Simulation summary

1. aluminum tin sulfide AlSnS₂ in I4/mcm, (100) surface, 15.6 Å thin film: DFT-LDA computed VBM–CBM gap 0.00 eV
2. Mg₄STe₃ in Pmm2: GGA-PBEsol computed maximum gap around the Fermi energy 1.747 eV, computed highest occupied to lowest unoccupied eigenvalue gap 1.747 eV
3. B2 VRu in Pm-3m, (110) surface, 10.5 Å film: r²SCAN ⟨dNN⟩ 2.515 Å, z_max − z_min of the slab's atomic positions 8.608 Å, minimum nearest-neighbour distance 2.420 Å
4. Mg-Ni compound Mg₅Ni in P6̄2m, neutral Va_Mg center (next to 9 Mg and 3 Ni), 36-atom supercell, Ni-rich conditions: DFT-LDA (remark: doubtful: it includes the strain energy of another functional's geometry) formation enthalpy 1.13 eV
5. Bi₂Sb₄SeTe₈ in C2/m, sheet, 2-layer: r2SCAN+D3(BJ) electron affinity χ 4.33 eV
6. CdZn₄Se₄Te in Imm2, (100) surface, 8.2 Å thin film: DFT-LDA (remark: doubtful: it includes the strain energy of another functional's geometry) surface energy σ 0.43 J m⁻²
7. Hf₆NO in R3̄, C_N center, 1-in-4 replacement: r2SCAN+SOC electronic DOS in a window of about ±0.4 eV centered on the Fermi energy 0.512 states/eV per atom
8. manganese chromium aluminum boride MnCrAl₂B₂ in C2/m: HSE ΔEf 0.07 eV atom⁻¹
9. lead rhenium fluoride PbReF₆ in R3̄, neutral Reᵢ center, relative to the pure elements, supercell of 32 atoms: DFT-LDA (remark: doubtful: it includes the strain energy of another functional's geometry) formation enthalpy 3.26 eV
10. Hf5Si3 in P63/mcm: r2SCAN-L electronic DOS in a window of about ±0.4 eV centered on the Fermi energy 0.487 states/eV per atom
11. Ag-Al compound Ag₇Al in P4/mmm, neutral Va_Al center, 32-atom supercell, Ag-rich conditions: GGA-PBEsol (remark: doubtful) formation enthalpy 0.74 eV
12. cadmium mercury telluride CdHgTe₂, Zn_Hg center in a sheet, 1-in-8 replacement: r²SCAN electron affinity χ 3.83 eV
13. neptunium silicide NpSi₃ in P4/mmm, neutral Va_Si center (site 2 of 2), calculated in a cell of 32 atoms: DFT-LDA electronic DOS in a window of about ±0.4 eV centered on the Fermi energy 1.278 states/eV per atom, near-EF spin polarization 1.30 %, highest spin magnetic moment among all atomic sites 2.137 μB
14. barium strontium platinum boride BaSrPt₈B₂ in P6/mmm, C_B center, 1-in-6 replacement: GGA-PBEsol ΔE_sub 2.30 eV
15. gallium aluminum antimonide GaAl₂Sb₃ in Cc, (010) surface, 6.5 Å thin film: GGA-PBEsol surface energy σ 0.61 J m⁻²
16. RuO2 in Pa-3, Ag substituting for Ru, 1 in 8: SOGGA electronic DOS in a window of about ±0.4 eV centered on the Fermi energy 0.553 states/eV per atom